Calculated properties

Task: estimate the harmonic transition-state theory on RPBE//rev-vdW-DF2 result for the reaction WO2Cl2* + SiH3* → WO2Cl* + SiH3Cl* on W(110) (remark: a pose with a barely broken bond is lower).
Answer: log10 of the forward rate constant in s⁻¹ (200 °C, per site at unit coverages) 3.0, log10 of the forward rate constant in s⁻¹ (300 °C, per site at unit coverages) 4.8 and log10 of the forward rate constant in s⁻¹ (400 °C, per site at unit coverages) 6.0

Task: estimate the r²SCAN+rVV10 result for the reaction B2H6(g) → BH3* + BH3* (dissociative adsorption; the two halves go to opposite ends of two neighbouring dimers) at whichever two nearby dimer atoms give the lowest path (bare Si and bare Si) on clean Si(001)-(2×1) (2.36 nm² cell).
Answer: length of the new B-Si bond in the product (shorter of two) 2.01 Å and length of the new B-Si bond in the product (longer of two) 2.04 Å

Q: What does HSE06 on r²SCAN geometries give for an O atom (bonded to 2 Ga and 1 Zn at 1.82 to 1.94 Å) in a-InGaZnO4 at a low density of 5.53 g/cm³ (defect-free, quenched sample 8) (remark: such values missed their lab check; a learned potential made the glass)?
A: The quadrupole coupling C_Q of ¹⁷O is 5.43 MHz.

Q: What does r²SCAN with semicore states give for an In atom (bonded to 5 O at 2.05 to 2.35 Å) in amorphous multicomponent oxide with In, Ga and Zn cations in a mole ratio of 1:3:2 (defect-free, quenched sample 4) (remark: such values missed their lab check, which had only other elements; a learned potential made the glass)?
A: The quadrupole coupling C_Q of ¹¹⁵In is 185 MHz.

Task: estimate the r²SCAN+rVV10 result for the ligand transfer F* + AlCl(CH3)2 → CH3* + AlFCl(CH3), which hands CH3 to a top Sc atom (originally bonded to 5 F) on 5-fold site on the ScF3(100) surface (1.62 nm² cell) (remark: the product has a lower form).
Answer: zero-point correction to the reaction energy (from the separated reactants to the separated products) -0.03 eV

Q: What does RPA+rSE@PBEsol//r²SCAN+rVV10 give for acetylacetone (enol) adsorbed on dried amorphous SiO2, with strained, exposed Si and 1.4 free OH per nm² (coverage 0.69 per nm², intact) (remark: this method missed its lab check; one small patch, and a learned potential made the glass; the surface is metastable, as it has a lower form; at best metastable, as a reacted form is lower in r2SCAN+rVV10)?
A: The adsorption energy (negative if bound) is -1.72 eV.

Task: estimate the r²SCAN+rVV10 + SOC result for Zn on B's site in free-standing monolayer h-BN (remark: the conduction band edge is a weakly bound state; such values missed their lab check).
Answer: transition level below conduction band (+1/0) 5.64 eV and transition level below conduction band (0/-1) 3.64 eV

Q: What does harmonic transition-state theory on RPBE//rev-vdW-DF2 give for BO* + * → B* + O* on Si-terminated tetragonal WSi2(112), with * a surface site (remark: the surface itself rearranges; a lower path, on which other bonds change too, may exist; the barrier may be too low, as DFT didn't follow the whole path)?
A: The log10 of the forward rate constant in s⁻¹ (200 °C) is -6.5, the log10 of the forward rate constant in s⁻¹ (300 °C) is -3.1 and the log10 of the forward rate constant in s⁻¹ (400 °C) is -0.7.

Q: What does CCSD(T)//ωB97X-D3(BJ) give for the RhF2⁺ + Cl + 2e⁻ channel in electron ionization of gaseous RhF2Cl (remark: not checked against measurements)?
A: The thermochemical threshold energy at 0 K is 12.80 eV.

Task: estimate the RPBE ΔSCF on r²SCAN+rVV10 geometries result for a C atom (bonded to H and 2 C; one of 5 alike) of intact adsorbed PhSH on 0.5 ML O(3-fold hollow)/Mo(110)-(2×1) (coverage 0.89 per nm²) (remark: not checked against measurements).
Answer: core-level C 1s binding-energy shift (relative to C bonded to H and 2 C in gaseous PhSH, 1.39 and 1.39 Å from its heavy neighbours, after adding the adsorbate-free surface's work function) -0.97 eV

Q: What does r²SCAN on r²SCAN+rVV10 geometries give for a surface O atom (bonded to 3 In; 0.6 Å below the surface's top heavy atom; one of 9 alike) of fluorinated bixbyite In2O3(111), with 3.4 bridging F per nm²?
A: The Bader charge of O (ground state) is -1.22 e, the Bader charge of O (with the core hole, counting its charge) is -0.78 e and the range of the initial-state O 1s shifts over the like atoms (highest less lowest) is 0.11 eV.

Q: What does r²SCAN+rVV10 give for (Ta + N)-doped rutile TiO2 (16-f.u. cell, 1 Ti replaced with Ta, 1 O replaced with N) (lowest arrangement found, stress-free, space group Cm, the ideal rutile cell's axes a ≤ b) (remark: not checked against measurements)?
A: The lattice constant a is 4.599 Å, the lattice constant b is 4.599 Å, the lattice constant c is 2.964 Å, the volume per formula unit is 31.34 Å³ and the largest deviation of a cell angle from 90° is 0.1 degrees.

Q: What does rev-vdW-DF2//r²SCAN+rVV10 give for the reaction O-H* + Hf(NMe2)4 → O-Hf(NMe2)3* + HNMe2 (with further changes of bonds; Hf(NMe2)4 = tetrakis(dimethylamido)hafnium) on amorphous Si2N2O surface model with NH2, OH and NH groups at respective areal densities of 1.7, 3.4 and 3.4 nm⁻² (1.18 nm² cell) (remark: not checked against measurements; its edge-sharing tetrahedra may be unusually reactive; one patch of a glass that a learned potential made; the slab has a lower form)?
A: The reaction energy (from the separated reactants to the separated products, with the surface annealed) is -1.59 eV.

Task: estimate the r2SCAN meta-GGA result for the 30° Shockley partial in BAs (F-43m) (Burgers vector 1/6⟨112⟩, line along ⟨110⟩, glide plane (111), core structure: shuffle set, without the glide set's core column, dipole array with cores 16 Å apart) (remark: the same calculation in HSE06 missed its lab check).
Answer: highest filled level above the bulk valence band (over both cores, with a bulk gap of 1.4 eV) 0.25 eV and lowest empty level above the bulk valence band (over both cores, with a bulk gap of 1.4 eV) 0.44 eV

Q: What does r²SCAN+rVV10 give for single W atom on freestanding graphene containing a C monovacancy at 6% biaxial tension (at the transition state for passing through)?
A: The distance from the sheet's mid-plane is 0.00 Å, the Bader charge of W is 1.43 e, the Hirshfeld moment of W is 1.77 μB, the net spin moment is 2 μB, the shortest W-C distance is 1.88 Å and the deformation energy of the sheet is 0.76 eV.

Q: What does transition-state theory on rev-vdW-DF2//r²SCAN+rVV10 give for the reaction RuCp2 → C10H9Ru* + H* (by C-H scission; RuCp2 = bis(cyclopentadienyl)ruthenium) at a full inhibitor layer of aniline (bound by aniline → C6H6N* + ½ H2; 1.9 per nm²), less one molecule per cell, on bare Ru(0001) slab (1.57 nm² cell, gas at 10 Pa) (remark: not checked against measurements; with estimated vibrations)?
A: The Arrhenius activation energy of the reaction from the adsorbed state (250 °C) is 0.79 eV, the log10 of the rate constant of the reaction from the adsorbed state in s⁻¹ (250 °C) is 5.5, the log10 of the reverse rate constant in s⁻¹ (250 °C) is 8.0 and the log10 of the reaction probability per collision (250 °C) is 0.0.

Q: What does harmonic transition-state theory on RPBE//rev-vdW-DF2 give for SiH3Cl* dissociation to SiH3* + Cl* over Si-precovered, Si-terminated CoSi2(111) (16.1 adatoms/nm²) (1.12 nm² cell) (remark: the reactant is unbound in this method, so this means little)?
A: The log10 of the forward rate constant in s⁻¹ (200 °C) is 1.5, the log10 of the forward rate constant in s⁻¹ (300 °C) is 3.3 and the log10 of the forward rate constant in s⁻¹ (400 °C) is 4.6.

Q: What does rev-vdW-DF2 give for Co(tmeda)(C2H5)Cl adsorbed on Co(0001) (tmeda: tetramethylethylenediamine) (remark: some starts fell apart, so it may be short-lived)?
A: The net Bader charge on the adsorbate is -0.28 e, the work function change on adsorption (one adsorbate per 1.33 nm²) is -1.55 eV and the highest harmonic wavenumber of the adsorbate is 3075 cm-1.

Q: What does HSE06 hybrid DFT give for Nb_Al in aluminum arsenide (remark: less sure for a partly filled d or f shell; a charge may not be stable)?
A: The transition level above valence band (+2/+1) is 0.13 eV and the transition level below conduction band (+2/+1) is 1.96 eV.

Q: What does ωB97M-V//ωB97X-D3(BJ) give for gaseous TaF3(SMe) (name: trifluoro(methanethiolato)tantalum) (remark: not checked against measurements)?
A: The adiabatic ionization energy is 7.01 eV.

Task: estimate the DFT (PBEsol) result for Ca4Rh3H12 (Im-3m) (r2SCAN structure).
Answer: ballistic conductance per area (across the (001) plane) 0.341 ×10¹⁵ S/m², ballistic conductance per area (across the (110) plane) 0.417 ×10¹⁵ S/m² and ballistic conductance per area (across the (111) plane) 0.463 ×10¹⁵ S/m²

Q: What does RPBE give for interstitial Al in OsAl (Pm-3m) (remark: not checked against measurements; uses lower magnetic states in which it wasn't relaxed)?
A: The effective formation energy (stoichiometric crystal at 300 °C) is 5.52 eV.

Q: What does ωB97X-D3(BJ) give for gaseous Ni(N(CH3)2)Cp?
A: The dipole moment is 0.75 D.

Q: What does PBE0-D3(BJ) on r²SCAN+rVV10 geometries give for the reaction Ta-O + NH3 → Ta-NH2 + H-O of one molecule with one Ta-O bond in Ta2O5 in non-crystalline form (at one 2.07 Å bond picked as typical, with the attacked Ta bonded to 6 O, and the leaving O to 3 Ta at angles of 106° and 106° to the bond) (remark: a learned potential made the glass)?
A: The theoretical gap of the cell at Γ (before the molecule comes) is 5.48 eV and the theoretical gap of the cell at Γ (with the molecule beside it, before it reacts) is 5.42 eV.

Q: What does DLPNO-CCSD(T)/CBS//B3LYP-D4 plus ωB97M-V/SMD solvation give for the Si-O bond-breaking step in wet etching of low-k SiCOH (modeled by the Si(CH3)(OH)2-OSiH3 cluster) by HCl in water (3 further explicit waters, etchant at 1 mol/L, its parts already together, an alternative to the lowest path found, direct path with no adduct) (remark: this method missed its lab check)?
A: The Gibbs energy barrier at 25 °C (largest rise from the reactants or any minimum reached first) is 95.6 kJ/mol.

Task: estimate the LC-ωPBE-D3(BJ)/SMD//B3LYP-D4 with no outer waters and a literature proton hydration energy result for aqueous dissociation ([Ga(C2HO4)(H2O)5]^2+ = [Ga(C2O4)(H2O)4]^+ + H2O + H^+) (ligand, in any protonation state: oxalate) (remark: the same calculation in ωB97M-V/SMD missed its lab check; the method's mean absolute error on like measurements is 4.1 log units).
Answer: pKa at 25 °C -7.5

Task: estimate the r²SCAN with HSE06 band edges result for Al_C in zinc-blende silicon carbide (in the growth that favours it most, with chemical potentials relative to the elements of 0 eV for Al and -0.59 eV for C) (remark: not checked against measurements).
Answer: formation energy with Fermi level at valence band top (charge +2) 4.75 eV, formation energy with Fermi level at valence band top (charge +1) 5.78 eV, formation energy with Fermi level at valence band top (charge 0) 7.26 eV, formation energy with Fermi level at valence band top (charge -1) 9.22 eV and formation energy with Fermi level in mid gap 6.89 eV

Q: What does ωB97M-V//ωB97X-D3(BJ) give for the gas-phase DI process e⁻ + CF3CH2I → 2e⁻ + CF3⁺ + CH2I (parent molecule: 1,1,1-trifluoro-2-iodoethane)?
A: The thermochemical threshold energy at 0 K is 13.09 eV.

Task: estimate the PBEsol ΔSCF on r²SCAN+rVV10 geometries result for a surface O atom (bonded to Hf, and to Hf of the adsorbate; level with the adsorbate-free surface's top heavy atom) beside the adsorbed product of the step O-H* + Hf(NMe2)4 → O-Hf(NMe2)3* + HNMe2 on a-HfO2 functionalized with OH at 6.7 groups/nm² (coverage 0.84 per nm²) (remark: its lab check passed, but had no case like this; one small patch, and a learned potential made the glass; the product may have lower forms).
Answer: core-level O 1s binding energy (from the vacuum level of the adsorbate-free surface, calibrated to one measured line) 534.61 eV and core-level O 1s binding-energy shift (relative to the substrate's own line) 0.10 eV

Task: estimate the harmonic transition-state theory on r²SCAN+rVV10//rev-vdW-DF2 result for IrCl(CO)(ads) → Ir(CO)(ads) + Cl(ads) on Si-terminated IrSi(011) (axes b < a < c) (remark: the same calculation in rev-vdW-DF2 missed its lab check on barriers).
Answer: log10 of the forward rate constant in s⁻¹ (200 °C) 7.1, log10 of the forward rate constant in s⁻¹ (300 °C) 8.0, log10 of the forward rate constant in s⁻¹ (400 °C) 8.7 and log10 of the backward rate constant in s⁻¹ (300 °C, per site at unit coverages) 4.8

Task: estimate the r²SCAN-D4//ωB97X-D3(BJ) result for the gas-phase dissociative ionization e⁻ + GeH3(iBu) → GeH2(iBu) + H⁺ + 2 e⁻ (remark: not checked against measurements).
Answer: thermochemical threshold energy at 0 K 17.06 eV

Q: What does CCSD(T)//ωB97X-D3(BJ) give for cleavage of the MoCl2Br2–Br bond in gas-phase MoCl2Br3 (remark: not checked against measurements; some of this molecule's thresholds have a large triples correction)?
A: The bond dissociation energy at 0 K is 1.26 eV.